First-principles data

Within r2SCAN+rVV10, the (102) surface of LiCaAs (Pnma) is found to have a specific surface energy of 0.96 J/m2.
Within DFT (r2SCAN), the (110) surface of BaP8 (P-1) (remark: may be polar) is found to have a specific surface energy of 0.57 J/m2.